MnAg2Zn4 in Cmmm; r2SCAN meta-GGA; heat of formation: -0.01 eV atom⁻¹
ScVN$_{2}$ (scandium vanadium nitride) in P6$_{3}$/mmc; r2SCAN meta-GGA; heat of formation: -1.70 eV atom⁻¹
Cs$_{2}$BaPu$_{2}$O$_{7}$ (cesium barium plutonium oxide) in I4/mmm; r2SCAN meta-GGA; heat of formation: -2.84 eV atom⁻¹
Nb2CrRu in Fm-3m; r2SCAN meta-GGA; heat of formation: -0.14 eV atom⁻¹